Task: estimate the HSE06 result for an added N atom (bonded to 3 Si at 1.71 to 1.76 Å; 4.1 Å into the 4H-SiC from the interface at the Si face (0001) of 4H-SiC) at a C vacancy with 3 N in place of 3 Si beside it (charge -3; 3.8 Å into the 4H-SiC from the interface at the Si face (0001) of 4H-SiC) in a stack of SiO2 on the polar faces of 4H-SiC (remark: one small model of the interface; includes a wider rearrangement of the stack; atoms move off their sites).
Answer: net charge on N from ground-state IAO population analysis -1.05 e

Task: estimate the rev-vdW-DF2//r²SCAN+rVV10 result for bis(ethylbenzene)molybdenum adsorbed on amorphous TiO₂ with 4.1 OH/nm² (1.46 nm² cell) (remark: not checked against measurements; an electron probably moves on adsorption; one patch of a glass that a learned potential made; the adsorbed molecule is an ion).
Answer: ΔE_ads for the molecularly adsorbed state (negative = stable) -1.43 eV

Q: What does r²SCAN+rVV10 give for rutile TiO₂ with 2 Ti replaced by B and 1 oxygen vacancy in a supercell of 12 formula units (lowest arrangement found, stress-free, space group P1, the ideal rutile cell's axes a ≤ b) (remark: not checked against measurements; the rutile cell is partly reconstructed; the rutile cell can't hold a distortion that may lower it; the cell is polar, so this may be a frozen ferroelectric's response; undoped rutile TiO2 comes out much too soft; includes local shifts around the defects)?
A: The ionic dipole moment per unit volume from formal charges is 21.8 μC/cm2.

Q: What does r2SCAN give for an In atom (bonded to 5 O; 3.66 Å from the defect) at interstitial H (charge -1; as H on metal; nearest metals In at 1.8 Å, In at 1.9 Å, Zn at 2.9 Å, In at 3.0 Å and Zn at 3.4 Å) in a-InZnO (In:Zn = 2:1) (remark: not checked against measurements; a learned potential made the glass; usually not the lowest form at this charge; without the cell's charged background, about 0.2 eV higher per unit of positive charge; with the core hole its sign may differ)?
A: The initial-state In 1s core-level binding energy shift relative to the In average in the defect-free film is -0.12 eV and the initial-state In 1s core-level shift (CLS) from the same atom's binding energy in the pristine structure is -0.01 eV.

Task: estimate the RPBE result for a self-adatom on bcc Mo(110) (in a larger cell of 126 sites, ideal cut) (remark: not checked against measurements).
Answer: formation energy relative to the bulk 0.99 eV

Q: What does r²SCAN+rVV10//rev-vdW-DF2 give for the reaction CH2OH* → CH2* + OH* on Cu(111) (remark: not checked against measurements)?
A: The ΔEr (each adsorbed species calculated separately) is -0.41 eV.

Q: What does r²SCAN+rVV10 give for an epitaxial Fe film lattice-matched in plane to fcc Co(111) (2 monolayers)?
A: The work function is 5.25 eV, the shortest interfacial bond length to substrate Co is 2.50 Å, the Bader atomic charge averaged over the first layer is 0.08 e, the absolute value of the Hirshfeld-projected spin moment per atom, top layer is 2.81 μB and the surface-layer d-band centre with respect to the Fermi level is -1.10 eV.

Q: What does ωB97X-D3(BJ) give for gaseous AlH2F⁺ (doublet, cation of: fluorodihydridoaluminium)?
A: The harmonic frequency ω_1 (of 6 modes, lowest first) is 203 cm^-1, the harmonic frequency ω_2 (of 6 modes, lowest first) is 395 cm^-1, the harmonic frequency ω_3 (of 6 modes, lowest first) is 447 cm^-1, the harmonic frequency ω_4 (of 6 modes, lowest first) is 765 cm^-1, the harmonic frequency ω_5 (of 6 modes, lowest first) is 947 cm^-1 and the harmonic frequency ω_6 (of 6 modes, lowest first) is 2060 cm^-1.

Q: What does HSE06 give for Ag_Pd in free-standing monolayer penta-PdSe₂ (remark: such sites, shapes and spins missed their lab check)?
A: The total spin moment, charge state +1 is 0.0 μB, the nearest-neighbor Ag–Se distance in charge state +1 is 2.52 Å, the Bader charge of the Ag atom in charge state +1 is 0.37 e, the total spin moment, charge state 0 is 1 μB, the nearest-neighbor Ag–Se distance in charge state 0 is 2.59 Å and the Bader charge of the Ag atom in charge state 0 is 0.38 e.

Q: What does r²SCAN + spin-orbit coupling give for LaRhSi₃ (space group I4mm) (r2SCAN structure)?
A: The ρ₀λ product along a (constant mean free path approximation) is 16.7 ×10⁻¹⁶ Ω m², the c-axis ρ₀λ figure of merit in the constant-mean-free-path approximation is 18.4 ×10⁻¹⁶ Ω m² and the product of bulk resistivity and electron mean free path ρ0λ (constant λ, conductivity averaged over directions) is 17.2 ×10⁻¹⁶ Ω m².

Q: What does binary-encounter-Bethe (BEB) theory on Hartree-Fock orbitals with an ωB97M-V threshold give for gaseous Si(OH)(OtBu)2 (name: bis(tert-butoxo)(hydroxo)silicon) (remark: not checked against measurements)?
A: The total ionization cross section at an incident electron energy of 8 eV is 0.125 Å², the total ionization cross section at an incident electron energy of 10 eV is 0.416 Å², the total ionization cross section at an incident electron energy of 12 eV is 0.681 Å², the total ionization cross section at an incident electron energy of 15 eV is 2.27 Å², the total ionization cross section at an incident electron energy of 20 eV is 7.86 Å² and the total ionization cross section at an incident electron energy of 30 eV is 17.0 Å².

Q: What does ωB97M-V//PBE0-D3(BJ) give for the gas-phase reaction FeCpMe(CO)2 → FeMe(CO)2 + Cp (remark: not checked against measurements; unsure, as CCSD(T) disagrees; a ground state's spin is unsure)?
A: The enthalpy of bond dissociation at 298 K is 341.8 kJ mol⁻¹, the reaction Gibbs free energy at 298 K and 1 bar is 264 kJ mol⁻¹, the reaction Gibbs free energy at 500 K and 1 bar is 213 kJ mol⁻¹ and the reaction Gibbs free energy at 700 K and 1 bar is 162 kJ mol⁻¹.

Task: estimate the r²SCAN+rVV10 result for a slab model of the tetragonal HfO₂ (101) surface (P42/nmc, free-standing, 5 cation layers) (indexed on a 3.6 × 3.6 × 5.2 Å cell, at -3% biaxial strain, bare) (remark: not checked against measurements).
Answer: σxx of the identically strained bulk (x ∥ 6.92 Å in-plane lattice vector, tensile > 0) 0.11 GPa, in-plane σ_bulk perpendicular to the 6.92 Å cell edge at the same strain (σ > 0 in tension) 6.47 GPa, magnitude of the in-plane shearing stress parallel to the cell's 6.92 Å side in a bulk crystal under identical strain 0.01 GPa, surface stress fxx (x along the 6.92 Å cell edge, tensile > 0) -0.89 N/m, diagonal component of the surface stress tensor perpendicular to the 6.92 Å lattice vector (tension taken as positive) -4.16 N/m and surface shear stress magnitude along the 6.92 Å cell vector 0.02 N/m

Task: estimate the scalar-relativistic LDA result for an isolated pair of neutral S and Mo atoms (lowest electronic state found, relative to the separate atoms) (remark: not checked against measurements).
Answer: energy relative to the separated atoms at R = 1.1 Å 65.47 eV, energy relative to the separated atoms at R = 1.2 Å 40.76 eV, energy relative to the separated atoms at R = 1.3 Å 24.21 eV, energy relative to the separated atoms at R = 1.4 Å 12.96 eV, energy relative to the separated atoms at R = 1.5 Å 5.678 eV and energy relative to the separated atoms at R = 1.6 Å 1.013 eV

Task: estimate the PBEsol ΔSCF on r²SCAN geometries result for the C-Ga pair (C_Si–Ga_Si) in diamond cubic silicon (charge -1, atom: Ga with 1 C at 2.15 Å and 3 Si at 2.44 Å, part of the defect) (remark: such values missed their lab check, which had only other elements; one k-point can split like atoms by about 0.3 eV).
Answer: Ga 2p core-level binding energy shift relative to substitutional Ga on the Si site in charge state -1 0.35 eV

Task: estimate the rev-vdW-DF2 result for the band of the bend of OH bonded to Si (mixed with the bend of CH bonded to two C and Hf; the higher in wavenumber of 2 such; one mode per cell) at the reacting site after the step O-H* + Hf(MeCp)2Me(OMe) → O-Hf(MeCp)2(OMe)* + CH4 on α-cristobalite SiO2(101) with 4.9 single silanols per nm² (1.6 nm² cell) (remark: such values missed their lab check in r2SCAN+rVV10; the product may have lower forms).
Answer: harmonic normal-mode frequency 1042 cm^-1

Task: estimate the r²SCAN+rVV10 result for a bilayer of GaSe-type In2SSe (S-In-In-Se from the bottom) on InSe in AbbA CaaC stacking (sites lettered from the bottom, anions in capitals, strained to a common lattice) (remark: not checked against measurements).
Answer: valence band edge Ev relative to the upper vacuum level (at fractional position 0.15 along the line from Γ to K) -5.956 eV, fraction of the VBM state localized on layer 1 from the bottom 55 %, fraction of the VBM state localized on layer 2 from the bottom 45 %, conduction band edge at Γ with respect to the vacuum level above the slab -4.395 eV, proportion of the conduction-band-edge state localised in layer 1 from the bottom 25 % and proportion of the conduction-band-edge state localised in layer 2 from the bottom 75 %

Q: What does HSE06 give for an O vacancy defect in alpha-quartz germanium dioxide (space group P3₁21) (charge +1, spin 1/2, about C1 symmetry, nucleus: Ge with 4 O at 1.74 to 1.75 Å, 3.18 Å from the atom with the most spin) (remark: this charge is never the stable one; the isotropic part lacks core polarization)?
A: The ⁷³Ge hyperfine principal value A1 (ordered by increasing magnitude) is -23.4 MHz, the ⁷³Ge principal hyperfine coupling constant of intermediate magnitude is -23.5 MHz and the largest-magnitude principal value of the ⁷³Ge hyperfine tensor is -26.9 MHz.

Task: estimate the LC-ωPBE-D3(BJ)/SMD//B3LYP-D4 result for SiF₃–OSi(OH)F₂ + H₃O⁺(aq) (Si–O acid hydrolysis, SiO₂ cluster model) (3 further explicit waters, etchant at 1 mol/L, associative path) (remark: this method missed its lab check; probably too high, as the hydronium must stay beside the bond).
Answer: G(reactant complex) − G(separated reactants) at 25 °C 32.9 kJ mol⁻¹, ΔG of TS1 for Si-O bond formation at 25 °C with respect to the separate reactants 56.1 kJ mol⁻¹, G_rel of the intermediate (adduct, 25 °C, separated reactants as reference) 41.0 kJ mol⁻¹, G(TS2) − ΣG(isolated reactants) for Si–O bond breaking with 2 H transfers at 25 °C 69.0 kJ mol⁻¹ and ΔG of the product complex vs. separated reactants (25 °C) 56.1 kJ mol⁻¹

Task: estimate the r²SCAN+rVV10 result for GaCl3 adsorbed on fluorinated bixbyite In2O3(111), with 10.1 F per nm² (coverage 0.56 per nm², intact) (remark: one of several forms of this termination; a bond of the surface opens).
Answer: Q_Bader(adsorbate), net 0.10 e and adsorption-induced vacuum level shift 0.22 eV

Q: What does optB88-vdW//rev-vdW-DF2 give for the reaction C2H5* → CH3CH* + H* on Ni-terminated δ-Ni2Si(100) (axes b < a < c) (remark: not checked against measurements)?
A: The ΔEr (each adsorbed species calculated separately) is 0.38 eV.

Task: estimate the r²SCAN+rVV10 result for polar orthorhombic Hf₀.₅Zr₀.₅O₂ (space group Pca2_1) with 12.5% of the cations replaced by In and 12.5% by Nb (stress-free, one quasi-random Hf12Zr12In4Nb4O64 cell, uniform polarization reversal with the polar and spacer layers swapping roles) (remark: another path to the same state is lower).
Answer: transition-state volume per cation 35.37 Å³ and calculated VBM–CBM gap (at the transition state) 3.87 eV

Task: estimate the RPBE result for rock-salt TiC (space group Fm-3m) (remark: not checked against measurements).
Answer: Drude plasma frequency squared, (ħω_p,D)² 12.9 eV²

Task: estimate the r²SCAN+rVV10//rev-vdW-DF2 result for RuCl(CO) adsorbed on Al-terminated RuAl(100) (remark: the same calculation in rev-vdW-DF2 missed its lab check).
Answer: energy of formation from Ru(s), CH₄(g), H₂O(g), HCl(g) and H₂(g) 0.53 eV